First-principles data

## HfO₂-Ta₂O₅-Al₂O₃-SiO₂ glass (15.5 mol% Ta₂O₅, 8.7 mol% Al₂O₃ and 8.7 mol% SiO₂, balance HfO₂)
r2SCAN results
remark: a learned potential made the glass
static dielectric constant: 16.0

## Zn₀.₇₂In₀.₂Sn₀.₀₈O₁.₁₈ glass
r2SCAN results
remark: a learned potential made the glass
static dielectric constant: 14.1

## Si₀.₆₅H₀.₃₅ glass (density 1.996 g/cm³)
r2SCAN+rVV10 results
remark: a learned potential made the glass
Young's modulus: 68.0 GPa
average atomic coordination: 4.00
average bond length d_avg: 2.337 Å
energy of formation from the elements: 0.195 eV atom⁻¹
mean normal stress (positive in compression): 2.3 GPa

## Ge₄₉Te₃₃Se₁₈ glass
r2SCAN+rVV10 results
remark: a learned potential made the glass
dens.: 5.272 g/cm³
Young's modulus: 29.6 GPa
average atomic coordination: 3.01
average bond length d_avg: 2.634 Å
energy of formation from the elements: 0.00218 eV atom⁻¹